1. amorphous Si₃N₄ with 4.3×10¹⁴ cm⁻² NH₂ and 4.3×10¹⁴ cm⁻² NH, (1-ethyl-1,4-cyclohexadiene)(ethylbenzene)ruthenium adsorbed on a full inhibitor layer of acetylacetone (enol) (bound by Hacac + NH2* → C5H7O2* + NH3; 3.4 per nm²), 1.16 nm² cell, gas at 10 Pa: transition-state theory on rev-vdW-DF2//r²SCAN+rVV10 (remark: not checked against measurements; crowded by its periodic images; one patch of a glass that a learned potential made; the slab has a lower form; with estimated vibrations) log10 of the fractional coverage of physisorbed or chemisorbed intact molecules in equilibrium with the gas at 250 °C, not counting reactions -8.1
2. gas-phase reaction NbF5 + NH3 → NbF4(NH2) + HF: ωB97M-V//PBE0-D3(BJ) (remark: not checked against measurements) reaction enthalpy at 298 K 55.0 kJ mol⁻¹, Gibbs free energy of reaction at 298 K and 1 bar 55 kJ mol⁻¹, Gibbs free energy of reaction at 500 K and 1 bar 54 kJ mol⁻¹, Gibbs free energy of reaction at 700 K and 1 bar 52 kJ mol⁻¹
3. the gas-phase abstraction SiCl4 + SiH3 → SiCl3 + SiH3Cl: r²SCAN-D4//ωB97X-D3(BJ) enthalpy of reaction at 298 K -0.2 kJ mol⁻¹
4. an isolated pair of neutral Zn and Tl atoms, lowest electronic state found, relative to the separate atoms: scalar-relativistic r²SCAN (remark: not checked against measurements; lacks spin-orbit coupling, which matters here) potential energy of interaction with the atoms 1.1 Å apart 129.6 eV, potential energy of interaction with the atoms 1.2 Å apart 82.45 eV, potential energy of interaction with the atoms 1.3 Å apart 52.95 eV, potential energy of interaction with the atoms 1.4 Å apart 34.36 eV, potential energy of interaction with the atoms 1.5 Å apart 22.36 eV, potential energy of interaction with the atoms 1.6 Å apart 14.47 eV
5. NH₃-aided aqueous reaction of water with the MoO₃ model cluster MoO₂(OH)-OMoO₂OH that breaks the Mo–O bond, 3 further explicit waters, etchant at 1 mol/L, hydrolysis: ωB97M-V/C-PCM//B3LYP-D4 (remark: this method missed its lab check; the change with temperature is unreliable; the metal has fewer neighbors than in many solids, so may react far more easily than its film; the metal may hold too few waters; ωB97M-V's barriers on metals are below measured ones; forms with a further bridge, which can be much lower, were left out) per-bond log10 TST rate (rate in s⁻¹) for 1 M etchant at T = 80 °C 8.6
6. Cl–Te pair (neutral atoms, isolated), lowest electronic state found, head-on collision, by centre-of-mass energy: scalar-relativistic ωB97M-V (remark: not checked against measurements) classical turning point at 1000 eV 0.590 angstrom, classical turning point at 3000 eV 0.3964 angstrom
7. gas-phase reaction ZnHEt → ZnH + Et: ωB97M(2)//PBE0-D3(BJ) (remark: the same calculation in ωB97M-V missed its lab check) reaction enthalpy for bond cleavage at 298 K 288.4 kJ mol⁻¹
8. alpha-quartz SiO₂ [P3₂21, #154], complex formed by an O interstitial and Si-site Ge (Oᵢ–Ge_Si), charge +1, spin 1/2, about C1 symmetry, nucleus: O with 2 Si at 1.59 to 1.63 Å, 3.17 Å from the atom with the most spin: HSE06 hybrid DFT PAW-sphere p spin population of the atom 0.019 electrons